RbGa(SeO4)2 (P321)
functional: r²SCAN, static, by perturbation theory
max. static d_eff (all polarizations parallel): 2.69 pm/V
powder average of the second-order non-linear coefficient d at zero frequency: 1.86 pm/V